Simulation summary

r2SCAN+rVV10 run on hydroxylated monoclinic HfO2(-111), with 2.3 terminal OH and 2.3 bridging OH per nm², gain peak (mostly the wag of CH2 bonded to two C) in the infrared difference spectrum (after less before, reacting groups only, field normal to the surface, 20 cm-1 line width) of the step O-H* + Ru(EtCp)(dmpd) → O-Ru(EtCp)* + Hdmpd (dmpd = 2,4-dimethylpentadienyl), 1.3 nm² cell (remark: not checked against measurements; the product may have lower forms) finished: integrated absorption intensity A gained per cell, as for one IR line of equal height = 2.8 km/mol
r2SCAN+rVV10 run on amorphous InGaZnO4 with 6.9 OH per nm², gain peak (mostly the antisymmetric C-H stretch of CH3 bonded to Si) in the infrared difference spectrum (after less before, reacting groups only, field normal to the surface, 20 cm-1 line width) of the step O-H* + SiMe3(NMe2) → O-SiMe3* + HNMe2, 1.2 nm² cell (remark: not checked against measurements; one small patch, and a learned potential made the glass; the product may have lower forms) finished: integrated absorption intensity A gained per cell, as for one IR line of equal height = 9.5 km/mol
r2SCAN+rVV10 run on H-terminated Si(110) (apart from the reaction site), gain peak (mostly the Si-H stretch of SiH bonded to three Si; the higher in wavenumber of 2 such) in the infrared difference spectrum (after less before, reacting groups only, field normal to the surface, 20 cm-1 line width) of the step SiCl4(g) → SiCl3* + Cl* (at two bonded surface atoms (bare Si and bare Si)), 1.3 nm² cell (remark: not checked against measurements; the product may have lower forms) finished: integrated absorption intensity A gained per cell, as for one IR line of equal height = 1.7 km/mol
r2SCAN+rVV10 run on α-cristobalite SiO₂(101) surface with 4.9 single silanol groups per nm², gain peak (mostly the O-H stretch of OH bonded to Hf; the lower in wavenumber of 2 such) in the infrared difference spectrum (after less before, reacting groups only, field normal to the surface, 20 cm-1 line width) of the step O-Hf(NEtMe)(OH)2* + H2O → O-Hf(OH)3* + HNEtMe (earlier: Hf(NEtMe)4 binds at O-H and loses NEtMe as HNEtMe, then H2O replaces the grafted group's NEtMe with OH, releasing HNEtMe (twice)), 1.6 nm² cell (remark: not checked against measurements; the product may have lower forms) finished: integrated absorption intensity A gained per cell, as for one IR line of equal height = 17 km/mol
r2SCAN+rVV10 run on β-Si3N4(0001) with 6.0 NH2 and 6.0 NH per nm², gain peak (mostly the antisymmetric C-H stretch of CH3 bonded to O) in the infrared difference spectrum (after less before, reacting groups only, field normal to the surface, 20 cm-1 line width) of the step N-H* + SiPh(OMe)3 → N-SiPh(OMe)2* + MeOH, 1.5 nm² cell (remark: not checked against measurements; the product may have lower forms) finished: integrated absorption intensity A gained per cell, as for one IR line of equal height = 14 km/mol
r2SCAN+rVV10 run on bare Ru(0001), gain peak (mostly the C-O stretch of CO bonded to Ru) in the infrared difference spectrum (after less before, reacting groups only, field normal to the surface, 20 cm-1 line width) of the step CoCp(CO)2 → Co(C5H5)(CO)* + CO*, 1.0 nm² cell (remark: not checked against measurements; the product may have lower forms) finished: integrated absorption intensity A gained per cell, as for one IR line of equal height = 120 km/mol
r2SCAN+rVV10 run on Si0.5Ge0.5(100), with OH on each dimer's Si and H on its Ge, on alternate sides of the row, gain peak (mostly the O-H stretch of weakly hydrogen-bonded OH bonded to Si) in the infrared difference spectrum (after less before, reacting groups only, field normal to the surface, 20 cm-1 line width) of the step O-H* + SiMe3(NMe2) → O-SiMe3* + HNMe2, 1.2 nm² cell (remark: not checked against measurements; one random arrangement of the alloy; the product may have lower forms) finished: integrated absorption intensity A gained per cell, as for one IR line of equal height = 32 km/mol
r2SCAN+rVV10 run on Ge(100)-(2×1), with one H on each dimer atom, gain peak (mostly the symmetric C-H stretch of CH3 bonded to N) in the infrared difference spectrum (after less before, reacting groups only, field normal to the surface, 20 cm-1 line width) of the step Ge-H* + Hf(NEtMe)4 → Ge-Hf(NEtMe)3* + HNEtMe, 1.3 nm² cell (remark: not checked against measurements; the product may have lower forms) finished: integrated absorption intensity A gained per cell, as for one IR line of equal height = 8.2 km/mol